Simulation summary

Crystal & Symmetry & System & Method & Remark & A$_{iso}$(⁶⁹Ga) [MHz] & Ga-69 dipolar hyperfine constant A$_{dip}$ (A∥ = A$_{iso}$ + 2A_dip) [MHz] \\
\hline
wurtzite gallium nitride & No. 186 & Mg–Mn defect pair (MgGa–MnGa), charge +1, spin 1, about Cs symmetry, nucleus: Ga with 4 N at 1.92 to 2.03 Å, 3.2 Å from the atom with the most spin, mean of 2 alike & PBEsol on HSE06 geometries & the isotropic part lacks core polarization & 26.3 & 2.46 \\